Simulation summary

- Cu2GeSe2Te (Imm2, no. 44), (100) slab, 8.1 Å film: HSE06 calculated E_gap 0.5 eV
- CsKPdH2 (I4mm): HLE17 calculated E_gap 1.9 eV
- Pd6Au3In2Sb (Immm, no. 71), (001) slab, 19.3 Å film: PBEsol calculated E_gap 0.0 eV
- La4Sc (I4/mmm, no. 139), (110) slab, 10.2 Å film: HSE06 calculated E_gap 0.0 eV
- tetragonal magnesium difluoride: PBE0 calculated E_gap 10.2 eV; vs experiment: optical gap = 11.8 eV (single crystal)
- Au3Sb2 (Pbam), (010) surface, 12.6 Å film: HISS+SOC calculated E_gap 0.0 eV
- Sc2SbS (R3m, no. 160), (11-20) slab, 9.3 Å film: r²SCAN calculated E_gap 0.0 eV
- La2Cu4P3 (I-4m2, no. 119): r²SCAN calculated E_gap 0.0 eV
- YGe2 (Fddd, no. 70): HISS calculated E_gap 0.0 eV; vs experiment: YGe2 (phase not stated): band gap = 0 eV (a metal, no gap)
- Pb2SeO4F2 (C2/c, no. 15): HISS calculated E_gap 5.6 eV
- ZrNbMn2 (Fm-3m, no. 225), (110) slab, 4.4 Å film: HSE06 calculated E_gap 0.0 eV
- La2PdAl6 (P-3m1, no. 164), (10-10) slab, 5.2 Å film: PBEsol calculated E_gap 0.0 eV
- In8Al (I4/mmm, no. 139): PBEsol calculated E_gap 0.0 eV
- nickel diantimonide (Pa-3, no. 205): r²SCAN calculated E_gap 0.0 eV
- Li2ZnGeS4 (C2, no. 5): HSE06 calculated E_gap 3.9 eV; vs experiment: Li2ZnGeS4 (β, monoclinic, Pc): band gap = 3.49 eV
- Ta2V2C3 (C2/m, no. 12), (001) slab, 10.0 Å film: r²SCAN+SOC calculated E_gap 0.0 eV